| Crystal | Symmetry | System | Theory | Remark | ²⁹Si isotropic hyperfine coupling constant [MHz] | Silicon-29 dipolar hyperfine coupling constant (A∥ − A_iso)/2 [MHz] |
|---|---|---|---|---|---|---|
| diamond cubic Si | Fd-3m | Ni on Si's site, charge +1, spin 1/2, about C3v symmetry, nucleus: Si with 4 Si at 2.35 to 2.36 Å, 5.87 Å from the atom with the most spin, mean of 3 alike | r²SCAN on HSE06 geometries | sensitive to the k-mesh; the isotropic part lacks core polarization | -16.4 | -4.03 |